First-principles data

γ-InSe (R3m) doped with Cl on 6.25% of the Se sites (1.1×10²¹ cm⁻³) (bulk layered host, neutral dopant superlattice, site next to 3 In on the +z side of its layer, pristine r2SCAN+rVV10 lattice constants, without spin-orbit coupling) was studied in LAK on r2SCAN+rVV10 geometries (remark: not checked against measurements; the sampled k-points may miss some valleys), where its εF − εc for the undoped host with a jellium background at matched electron concentration equals 0.731 eV. Within LAK on r2SCAN geometries, hafnium-doped α-Ga2O3, R-3c, with Hf substituting for 1.56% of the Ga atoms (6.5×10²⁰ /cm³) (neutral dopants on a regular lattice, r2SCAN cell of the dopant-free crystal, SOC off) (remark: not checked against measurements) is found to have an εF − εc for the undoped host with a jellium background at matched electron concentration of 0.865 eV. hydrogen-doped α-Ga2O3, R-3c, with H substituting for 1.04% of the O atoms (6.5×10²⁰ /cm³) (neutral dopants on a regular lattice, r2SCAN cell of the dopant-free crystal, SOC off) was studied in TASK on r2SCAN geometries (remark: not checked against measurements; the Fermi level is uncertain), where its electron Fermi energy referenced to the conduction band edge equals 0.737 eV. AlAs (F-43m) at a substitutional Te doping level of 3.4×10²⁰ cm⁻³ (As-site dopant fraction x = 1.56%) (neutral dopants on a regular lattice, r2SCAN cell of the dopant-free crystal, SOC off) was studied in DFT (r2SCAN) (remark: not checked against measurements), where its εF − εc for the undoped host with a jellium background at matched electron concentration equals 0.219 eV. Within HSE06 on r2SCAN geometries, R3m-phase InGaZnO4 doped on the Zn site at Re/(Re + Zn) = 11.1 at.% (1.4×10²¹ Re atoms/cm³) (structure with Ga and Zn occupying different layers, periodically repeated neutral dopant, undoped r2SCAN lattice parameters, site symmetry 1, scalar-relativistic) (remark: not checked against measurements; another form is close in energy, and other methods may prefer it) is found to have an εF − εc for the undoped host with a jellium background at matched electron concentration of 1.374 eV. As-substituted diamond (Fd-3m, As/(As+C) = 0.781%, As content 1.4×10²¹ cm⁻³) (neutral dopants on a regular lattice, r2SCAN cell of the dopant-free crystal, SOC off) was studied in DFT (r2SCAN) (remark: not checked against measurements), where its electron Fermi energy referenced to the conduction band edge equals 0.270 eV. BAs (F-43m) with S on 6.25% of the As sites (2.3×10²¹ cm⁻³) (periodic array of neutral dopants, at the undoped r2SCAN lattice, no spin-orbit coupling) was studied in HSE06 on r2SCAN geometries (remark: not checked against measurements), where its εF − εc for the undoped host with a jellium background at matched electron concentration equals 0.459 eV. the F-43m phase of BP with Ge-for-B substitution at 3.12% of the B positions (doping level 1.3×10²¹ cm⁻³) (neutral dopants on a regular lattice, r2SCAN cell of the dopant-free crystal, SOC off) was studied in TASK on r2SCAN geometries (remark: not checked against measurements), where its rigid-band Fermi level above the CBM of the pristine host at the same electron density equals 0.318 eV and its rigid-band density of states at the Fermi level of the undoped host at the same electron concentration equals 6.4e+21 per eV per cm³.